First-principles data

tetragonal B5N4P [I-4] by LDA => V/N 7 A^3/atom
orthorhombic BaPtSbGe2 [Fmm2] by r2SCAN => V/N 24 A^3/atom
tetragonal beryllium dihydride [I-42d] by GW (G₀W₀@HSE06) => theoretical smallest valence-to-conduction band gap at the same k-point 9.054 eV
tetragonal InAl2BN4 [P-42m], +2% isotropic strain within the (001) plane by HSE03 => theoretical VBM–CBM gap 2.8 eV
Au5In [C2/m] by PET-OMat-S (machine-learned potential) (remark: without LO-TO splitting) => maximum zone-center phonon frequency (no LO-TO splitting) 137 cm^-1
orthorhombic tantalum vanadium boride TaVB4 [Immm] by PBEsol => V/N 8 A^3/atom
orthorhombic CdSnAsSb [I212121] by PBEsol (remark: without LO-TO splitting) => maximum zone-center phonon frequency (no LO-TO splitting) 204 cm^-1
monoclinic FrRb2I2Br [Cm] by PBEsol => speed of sound (shear waves, polycrystal) 1.126 km s⁻¹, Debye temperature from elastic wave velocities 102.5 K